Computed values

[r²SCAN] cubic indium oxide, beryllium dopant on an indium site, charge -1, on the In site with 6 O at 2.13 to 2.23 Å, atom: In with 6 O at 2.09 to 2.23 Å, 4.1 Å from the defect: Bader charge of In (ground state) = 1.94 e, change in the Bader charge of In (from the perfect crystal) = 0.00 e